Simulation summary

Task: estimate the rVV10 result for Ge3S2Se3Te (P3m1) (on the lattice of Hf3S2Se3Te).
Answer: average distance from each atom to its closest neighbor 2.675 Å and ⟨d⟩ from the Ge site to its 6 NNs 2.715 Å

Task: estimate the r2SCAN meta-GGA result for KCu3Se2 (P-3m1) (on the lattice of RbCu3Se2).
Answer: average distance from each atom to its closest neighbor 2.496 Å

Task: estimate the r2SCAN meta-GGA result for YPtSb (F-43m) (-2.25% uniaxial strain along [111], other dimensions held).
Answer: average distance from each atom to its closest neighbor 2.796 Å, shortest Y–neighbor distance in the first coordination shell 2.809 Å and longest Y bond length in the first coordination shell 2.837 Å

Q: What does HSE06 hybrid DFT give for KRhSe2 (No. 164) (fixed KRhS2 cell)?
A: The average distance from each atom to its closest neighbor is 2.605 Å and the ⟨d⟩ from the Se site to its 3 NNs is 2.449 Å.

Q: What does r2SCAN meta-GGA give for LuMgNO (No. 123) (ε_biax = +3% in the (110) plane, all other strains zero)?
A: The average distance from each atom to its closest neighbor is 2.299 Å, the shortest Mg–neighbor distance in the first coordination shell is 2.299 Å and the longest Mg bond length in the first coordination shell is 2.375 Å.

Q: What does r2SCAN meta-GGA give for Hf4N (No. 65) (fixed Ti4N cell)?
A: The average distance from each atom to its closest neighbor is 2.086 Å and the mean first-shell distance at the Hf site is 2.099 Å.

Q: What does r2SCAN+D3(BJ) give for TiMoS4 (No. 160) (uniaxial ε_[1-100] = -2.4%, ε⊥ = 0)?
A: The average distance from each atom to its closest neighbor is 2.393 Å, the shortest Mo–neighbor distance in the first coordination shell is 2.394 Å and the longest Mo bond length in the first coordination shell is 2.413 Å.

Q: What does DFT (PBEsol) give for AgInSe (Cmcm) (on the lattice of KInSe)?
A: The average distance from each atom to its closest neighbor is 2.677 Å and the ⟨d⟩ from the Ag site to its 14 NNs is 3.643 Å.

Task: estimate the HSE06 hybrid DFT result for Sr2LaTaO6 (No. 12) (fixed Ba2LaTaO6 cell).
Answer: average distance from each atom to its closest neighbor 2.176 Å and ⟨d⟩ from the Sr site to its 5 NNs 2.646 Å

Q: What does r2SCAN meta-GGA give for Nb9Fe2Ru (C2/m) (+2% biaxial strain in the (001) plane, other dimensions held)?
A: The average distance from each atom to its closest neighbor is 2.764 Å, the shortest Ru–neighbor distance in the first coordination shell is 2.803 Å and the longest Ru bond length in the first coordination shell is 2.820 Å.

Task: estimate the r2SCAN meta-GGA result for Rb2NaZnF6 (No. 225) (fixed K2NaZnF6 cell).
Answer: average distance from each atom to its closest neighbor 2.154 Å and ⟨d⟩ from the Rb site to its 12 NNs 2.921 Å

Q: What does DFT (PBEsol) give for Hf4TaW3Si4 (No. 121) (ε_biax = -2.25% in the (001) plane, all other strains zero)?
A: The average distance from each atom to its closest neighbor is 2.628 Å, the shortest Hf–neighbor distance in the first coordination shell is 2.672 Å and the longest Hf bond length in the first coordination shell is 2.687 Å.

Task: estimate the r2SCAN meta-GGA result for zirconium titanate (No. 7) (fixed HfZrO4 cell).
Answer: average distance from each atom to its closest neighbor 1.949 Å and ⟨d⟩ from the Ti site to its 7 NNs 2.154 Å

Task: estimate the r2SCAN meta-GGA result for W2CSi (No. 26) (fixed Ti2CSi cell).
Answer: average distance from each atom to its closest neighbor 2.129 Å and mean first-shell distance at the W site 2.565 Å

Q: What does r2SCAN meta-GGA give for ZrMoSi6 (P4/mmm) (on the lattice of ZrMoAl6)?
A: The average distance from each atom to its closest neighbor is 2.727 Å and the ⟨d⟩ from the Si site to its 12 NNs is 2.838 Å.

Task: estimate the DFT (PBEsol) result for HfRhPtSi (No. 119) (fixed HfRhPtAl cell).
Answer: average distance from each atom to its closest neighbor 2.761 Å and ⟨d⟩ from the Si site to its 12 NNs 2.806 Å